Crystal & Case & Theory & Remark & E_TS − E(separated reactants) [eV] & Transition-state energy relative to the adsorbed state [eV] & Increase in TS energy caused by the inhibitor, relative to the uninhibited surface, each at its best site [eV] \\
\hline
bare Ru(0001) slab & reaction Ru(cymene)(chd) → C16H21Ru* + H* (by C-H scission; Ru(cymene)(chd) = (1,3-cyclohexadiene)(p-cymene)ruthenium) at a full inhibitor layer of bis(dimethylamino)dimethylsilane (bound by SiMe2(NMe2)2 → SiC6H17N2* + ½ H2; 1.9 per nm²), 1.57 nm² cell & optB88-vdW//r²SCAN+rVV10 & not checked against measurements; an unconfirmed saddle; the inhibitors move aside, over an unknown barrier & 1.35 & 2.31 & 3.09 \\